Computed values

At the r²SCAN level, GaAsSe in Pnma shows a compression modulus of 19 GPa.

At the r²SCAN level, barium iridium trioxide in Pnma shows a modulus of rigidity of 29 GPa and an E of 79 GPa.

According to r2SCAN+rVV10, BeBaTe₂ in I4/mcm has a calculated smallest direct gap of 1.05 eV.

At the r²SCAN level, PtPb₂Se₂(010) surface in P1 shows an ionization potential (IP) of 3.96 eV.